First-principles data

formula  symmetry  method  density of states within about 0.4 eV of the Fermi energy [states/eV per atom]
WNbSe₄  P-6m2  r2SCAN+D3(BJ)  0.395
AgHgGa₂O₄  P-6m2  DFT-r2SCAN  0.257